{"formula": "Zr₄CoPt", "sg": "I422", "xc": "PET-OMat-S (machine-learned potential)", "Hill shear modulus [GPa]": 18.31, "polycrystalline Young's modulus (Hill) [GPa]": 52.37, "elastic tensor component C11 [GPa]": 162.6, "elastic tensor component C12 [GPa]": 133.7, "elastic tensor component C13 [GPa]": 97.02, "elastic tensor component C33 [GPa]": 150.4}
{"formula": "Ag₃Cu₂", "sg": "P4/mmm", "xc": "PET-OMat-S (machine-learned potential)", "Hill shear modulus [GPa]": 24.27, "polycrystalline Young's modulus (Hill) [GPa]": 67.47, "elastic tensor component C11 [GPa]": 132.7, "elastic tensor component C12 [GPa]": 74.16, "elastic tensor component C13 [GPa]": 98.75, "elastic tensor component C33 [GPa]": 110.6}
{"formula": "Pb₆Sn₆S₈TeSe₃", "sg": "Cm", "xc": "PET-OMAD-S (machine-learned potential)", "Hill shear modulus [GPa]": 24.86, "polycrystalline Young's modulus (Hill) [GPa]": 64.36, "highest Gamma-point phonon wavenumber of the calculated cell [cm⁻¹]": 216.1, "energy relative to the composition-weighted average of Pb₃Sn₃S₄Se₂ and Pb₃Sn₃S₄Te₂ in their P3m1 forms [meV atom⁻¹]": 2.846, "Poisson's ratio ν_H in the Hill approximation": 0.295, "longitudinal wave velocity of the polycrystalline aggregate [km s⁻¹]": 3.522}
{"formula": "InGa₃AlAs₃Sb₂", "sg": "Cm", "xc": "MACE-MPA-0+D3(BJ) (machine-learned potential)", "Hill shear modulus [GPa]": 25.28, "polycrystalline Young's modulus (Hill) [GPa]": 66.42, "highest Gamma-point phonon wavenumber of the calculated cell [cm⁻¹]": 339.6, "energy relative to the composition-weighted average of Ga₄AlAs₃Sb₂ and In₄AlAs₃Sb₂ in their R3m forms [meV atom⁻¹]": 6.451, "Poisson's ratio ν_H in the Hill approximation": 0.314, "H_V (empirical estimate) [GPa]": 3.817}
{"formula": "ScPtGa", "sg": "P6̄2m", "xc": "PET-OMat-S (machine-learned potential)", "Hill shear modulus [GPa]": 50.42, "polycrystalline Young's modulus (Hill) [GPa]": 132.6, "elastic tensor component C11 [GPa]": 194.6, "elastic tensor component C12 [GPa]": 92.13, "elastic tensor component C13 [GPa]": 93.06, "elastic tensor component C33 [GPa]": 141.4}
{"formula": "HfZr₅GaSb₂", "sg": "Amm2", "xc": "PET-MAD-S 1.6 (machine-learned potential)", "Hill shear modulus [GPa]": 48.58, "polycrystalline Young's modulus (Hill) [GPa]": 126.3, "highest Gamma-point phonon wavenumber of the calculated cell [cm⁻¹]": 253.7, "energy relative to the composition-weighted average of Hf₆GaSb₂ and Zr₆GaSb₂ in their P6̄2m forms [meV atom⁻¹]": -15.70, "Poisson's ratio ν_H in the Hill approximation": 0.300, "longitudinal wave velocity of the polycrystalline aggregate [km s⁻¹]": 4.628}
{"formula": "AgIr2Cu21", "sg": "P2/m", "xc": "PET-MAD-S 1.6 (machine-learned potential)", "Hill shear modulus [GPa]": 56.90, "polycrystalline Young's modulus (Hill) [GPa]": 151.1, "highest Gamma-point phonon wavenumber of the calculated cell [cm⁻¹]": 243.9, "energy relative to the composition-weighted average of AgCu₇ and IrCu₇ in their Pmmm forms [meV atom⁻¹]": -0.012, "Poisson's ratio ν_H in the Hill approximation": 0.328, "longitudinal wave velocity of the polycrystalline aggregate [km s⁻¹]": 4.600}
{"formula": "NaLiBa₂Nb₄O₁₂", "sg": "I4/mmm", "xc": "SevenNet-l3i5 (machine-learned potential)", "Hill shear modulus [GPa]": 82.14, "polycrystalline Young's modulus (Hill) [GPa]": 199.7, "highest Gamma-point phonon wavenumber of the calculated cell [cm⁻¹]": 671.7, "Poisson's ratio ν_H in the Hill approximation": 0.216, "longitudinal wave velocity of the polycrystalline aggregate [km s⁻¹]": 6.532, "polycrystalline transverse sound velocity [km s⁻¹]": 3.933}
{"formula": "Mg2BiN", "sg": "R-3m", "xc": "PET-MAD-S 1.6 (machine-learned potential)", "Hill shear modulus [GPa]": 20.84, "polycrystalline Young's modulus (Hill) [GPa]": 56.62, "elastic tensor component C11 [GPa]": 182.7, "elastic tensor component C12 [GPa]": 63.14, "elastic tensor component C13 [GPa]": 10.63, "elastic tensor component C33 [GPa]": 106.5}
{"formula": "Ca2ScCu9", "sg": "C2/m", "xc": "MACE-MPA-0 (machine-learned potential)", "Hill shear modulus [GPa]": 28.70, "polycrystalline Young's modulus (Hill) [GPa]": 76.77, "elastic tensor component C11 [GPa]": 122.5, "elastic tensor component C12 [GPa]": 66.11, "elastic tensor component C13 [GPa]": 52.87, "elastic tensor component C33 [GPa]": 121.3}
{"formula": "Cu₂InAlSe₄", "sg": "I4̄2m", "xc": "DFT (PBEsol)", "Hill shear modulus [GPa]": 25.13, "polycrystalline Young's modulus (Hill) [GPa]": 67.16, "elastic tensor component C11 [GPa]": 88.86, "elastic tensor component C12 [GPa]": 59.55, "elastic tensor component C13 [GPa]": 57.43, "elastic tensor component C33 [GPa]": 88.73}
{"formula": "AsNF₂", "sg": "Cmc2₁", "xc": "PBEsol+D3(BJ)", "Hill shear modulus [GPa]": 16.27, "polycrystalline Young's modulus (Hill) [GPa]": 40.85, "Poisson's ratio ν_H in the Hill approximation": 0.255}
{"formula": "VIn₃Ga", "sg": "R3̄m", "xc": "MACE-MPA-0 (machine-learned potential)", "Hill shear modulus [GPa]": 33.19, "polycrystalline Young's modulus (Hill) [GPa]": 83.74, "highest Gamma-point phonon wavenumber of the calculated cell [cm⁻¹]": 257.8, "energy relative to the composition-weighted average of VGa₄ and VIn₄ in their Im3̄m forms [meV atom⁻¹]": 13.76, "Poisson's ratio ν_H in the Hill approximation": 0.262, "longitudinal wave velocity of the polycrystalline aggregate [km s⁻¹]": 3.951}
{"formula": "BaGeAs₂", "sg": "I4̄2d", "xc": "MACE-MPA-0 (machine-learned potential)", "Hill shear modulus [GPa]": 14.05, "polycrystalline Young's modulus (Hill) [GPa]": 37.86, "elastic tensor component C11 [GPa]": 91.26, "elastic tensor component C12 [GPa]": 46.75, "elastic tensor component C13 [GPa]": 26.67, "elastic tensor component C33 [GPa]": 38.76}
{"formula": "Sr₆Ca₆SnSi₅", "sg": "P6̄", "xc": "PET-MAD-S 1.6 (machine-learned potential)", "Hill shear modulus [GPa]": 23.86, "polycrystalline Young's modulus (Hill) [GPa]": 58.80, "highest Gamma-point phonon wavenumber of the calculated cell [cm⁻¹]": 233.1, "energy relative to the composition-weighted average of SrCaSn and SrCaSi in their P6̄2m forms [meV atom⁻¹]": 2.826, "Poisson's ratio ν_H in the Hill approximation": 0.232, "longitudinal wave velocity of the polycrystalline aggregate [km s⁻¹]": 4.736}
{"formula": "Ti2Pt2InBi", "sg": "I-42d", "xc": "MACE-MPA-0+D3(BJ) (machine-learned potential)", "Hill shear modulus [GPa]": 37.70, "polycrystalline Young's modulus (Hill) [GPa]": 103.2, "elastic tensor component C11 [GPa]": 168.1, "elastic tensor component C12 [GPa]": 113.3, "elastic tensor component C13 [GPa]": 110.8, "elastic tensor component C33 [GPa]": 176.0}
{"formula": "Zr₅Al₃", "sg": "Fmmm", "xc": "MACE-MPA-0 (machine-learned potential)", "Hill shear modulus [GPa]": 43.34, "polycrystalline Young's modulus (Hill) [GPa]": 114.3, "highest Gamma-point phonon wavenumber of the calculated cell [cm⁻¹]": 258.2, "Poisson's ratio ν_H in the Hill approximation": 0.319, "longitudinal wave velocity of the polycrystalline aggregate [km s⁻¹]": 5.449, "polycrystalline transverse sound velocity [km s⁻¹]": 2.808}
{"formula": "CrMo₃B₄", "sg": "Cm", "xc": "PET-OMat-S (machine-learned potential)", "Hill shear modulus [GPa]": 173.9, "polycrystalline Young's modulus (Hill) [GPa]": 433.8, "highest Gamma-point phonon wavenumber of the calculated cell [cm⁻¹]": 713.6, "energy relative to the composition-weighted average of CrB and MoB in their Cmcm forms [meV atom⁻¹]": 24.01, "Poisson's ratio ν_H in the Hill approximation": 0.247, "longitudinal wave velocity of the polycrystalline aggregate [km s⁻¹]": 8.045}
{"formula": "Ta5VN10", "sg": "Amm2", "xc": "MACE-MPA-0 (machine-learned potential)", "Hill shear modulus [GPa]": 90.97, "polycrystalline Young's modulus (Hill) [GPa]": 240.6, "highest Gamma-point phonon wavenumber of the calculated cell [cm⁻¹]": 817.1, "Poisson's ratio ν_H in the Hill approximation": 0.322, "longitudinal wave velocity of the polycrystalline aggregate [km s⁻¹]": 6.197, "polycrystalline transverse sound velocity [km s⁻¹]": 3.174}
{"formula": "Co4NiAl5", "sg": "P4/mmm", "xc": "MACE-MPA-0 (machine-learned potential)", "Hill shear modulus [GPa]": 105.0, "polycrystalline Young's modulus (Hill) [GPa]": 264.8, "elastic tensor component C11 [GPa]": 285.5, "elastic tensor component C12 [GPa]": 135.9, "elastic tensor component C13 [GPa]": 135.2, "elastic tensor component C33 [GPa]": 279.0}
{"formula": "Fe3Co2Ni3", "sg": "P4mm", "xc": "EAM (force field)", "Hill shear modulus [GPa]": 55.50, "polycrystalline Young's modulus (Hill) [GPa]": 148.3, "elastic tensor component C11 [GPa]": 261.1, "elastic tensor component C12 [GPa]": 56.07, "elastic tensor component C13 [GPa]": 138.9, "elastic tensor component C33 [GPa]": 167.0}
{"formula": "BeZnTeS", "sg": "Cm", "xc": "DFT (PBEsol)", "Hill shear modulus [GPa]": 35.62, "polycrystalline Young's modulus (Hill) [GPa]": 90.78, "highest Gamma-point phonon wavenumber of the calculated cell [cm⁻¹]": 515.7, "energy relative to the composition-weighted average of BeZnTe₂ and BeZnS₂ in their R3m forms [meV atom⁻¹]": 60.38, "Poisson's ratio ν_H in the Hill approximation": 0.274, "longitudinal wave velocity of the polycrystalline aggregate [km s⁻¹]": 4.923}
{"formula": "Cu₇Ag", "sg": "P6̄m2", "xc": "SevenNet-0 (machine-learned potential)", "Hill shear modulus [GPa]": 38.37, "polycrystalline Young's modulus (Hill) [GPa]": 105.2, "highest Gamma-point phonon wavenumber of the calculated cell [cm⁻¹]": 232.0, "mixing energy relative to Ag and Cu in the P63/mmc structure [meV atom⁻¹]": 54.06, "Poisson's ratio ν_H in the Hill approximation": 0.371, "longitudinal wave velocity of the polycrystalline aggregate [km s⁻¹]": 4.534}
{"formula": "Hf2Cu2SnSiAsP", "sg": "I212121", "xc": "SevenNet-0 (machine-learned potential)", "Hill shear modulus [GPa]": 36.45, "polycrystalline Young's modulus (Hill) [GPa]": 100.2, "highest Gamma-point phonon wavenumber of the calculated cell [cm⁻¹]": 285.6, "energy relative to the composition-weighted average of Hf₂Cu₂SnSiAs₂ and Hf₂Cu₂SnSiP₂ in their P4̄m2 forms [meV atom⁻¹]": -0.384, "Poisson's ratio ν_H in the Hill approximation": 0.374, "longitudinal wave velocity of the polycrystalline aggregate [km s⁻¹]": 4.452}
{"formula": "ZnCd₂HgTe₄", "sg": "P4̄2m", "xc": "MACE-MPA-0 (machine-learned potential)", "Hill shear modulus [GPa]": 13.90, "polycrystalline Young's modulus (Hill) [GPa]": 37.01, "highest Gamma-point phonon wavenumber of the calculated cell [cm⁻¹]": 146.5, "energy relative to the composition-weighted average of ZnHg₃Te₄ and ZnCd₃Te₄ in their P4̄3m forms [meV atom⁻¹]": 0.627, "Poisson's ratio ν_H in the Hill approximation": 0.331, "longitudinal wave velocity of the polycrystalline aggregate [km s⁻¹]": 3.045}
{"formula": "Rb₂K₂AuBr₂Cl", "sg": "P2/m", "xc": "r2SCAN meta-GGA", "Hill shear modulus [GPa]": 7.53, "polycrystalline Young's modulus (Hill) [GPa]": 19.31, "energy relative to the composition-weighted average of Rb₄AuBr₂Cl and K₄AuBr₂Cl in their P2/m forms [meV atom⁻¹]": 5.417, "Poisson's ratio ν_H in the Hill approximation": 0.283, "longitudinal wave velocity of the polycrystalline aggregate [km s⁻¹]": 2.659, "polycrystalline transverse sound velocity [km s⁻¹]": 1.463}
{"formula": "SrCaPd2O6", "sg": "Amm2", "xc": "MACE-MPA-0 (machine-learned potential)", "Hill shear modulus [GPa]": 59.14, "polycrystalline Young's modulus (Hill) [GPa]": 152.7, "highest Gamma-point phonon wavenumber of the calculated cell [cm⁻¹]": 496.1, "energy relative to the composition-weighted average of CaPdO₃ and SrPdO₃ in their Cmcm forms [meV atom⁻¹]": 4.430, "Poisson's ratio ν_H in the Hill approximation": 0.291, "longitudinal wave velocity of the polycrystalline aggregate [km s⁻¹]": 5.805}
{"formula": "Nb₂Ru", "sg": "Fmmm", "xc": "DFT (PBEsol)", "Hill shear modulus [GPa]": 64.57, "polycrystalline Young's modulus (Hill) [GPa]": 177.3, "Poisson's ratio ν_H in the Hill approximation": 0.373, "longitudinal wave velocity of the polycrystalline aggregate [km s⁻¹]": 5.698, "polycrystalline transverse sound velocity [km s⁻¹]": 2.565, "Debye temperature derived from elastic moduli [K]": 340.5}
{"formula": "TiFeCuAl", "sg": "F4̄3m", "xc": "EAM (force field)", "Hill shear modulus [GPa]": 28.12, "polycrystalline Young's modulus (Hill) [GPa]": 76.59, "elastic tensor component C11 [GPa]": 101.5, "elastic tensor component C12 [GPa]": 87.91, "elastic tensor component C44 [GPa]": 64.72, "Poisson's ratio ν_H in the Hill approximation": 0.362}
{"formula": "Rb₄HfTe₄", "sg": "I4̄2m", "xc": "PET-MAD-S 1.6 (machine-learned potential)", "Hill shear modulus [GPa]": 6.23, "polycrystalline Young's modulus (Hill) [GPa]": 16.28, "elastic tensor component C11 [GPa]": 24.28, "elastic tensor component C12 [GPa]": 8.86, "elastic tensor component C13 [GPa]": 6.74, "elastic tensor component C33 [GPa]": 33.95}
{"formula": "Hf2ZrN2", "sg": "R3m", "xc": "PET-OMat-S (machine-learned potential)", "Hill shear modulus [GPa]": 79.78, "polycrystalline Young's modulus (Hill) [GPa]": 208.1, "elastic tensor component C11 [GPa]": 323.8, "elastic tensor component C12 [GPa]": 94.66, "elastic tensor component C13 [GPa]": 104.4, "elastic tensor component C33 [GPa]": 338.3}
{"formula": "Co₂NiPt₂", "sg": "Amm2", "xc": "EAM (force field)", "Hill shear modulus [GPa]": 59.45, "polycrystalline Young's modulus (Hill) [GPa]": 162.9, "highest Gamma-point phonon wavenumber of the calculated cell [cm⁻¹]": 263.2, "energy relative to the composition-weighted average of Co₂Pt₃ and Co₂Ni₃ in their I4/mmm forms [meV atom⁻¹]": -42.92, "Poisson's ratio ν_H in the Hill approximation": 0.370, "longitudinal wave velocity of the polycrystalline aggregate [km s⁻¹]": 4.364}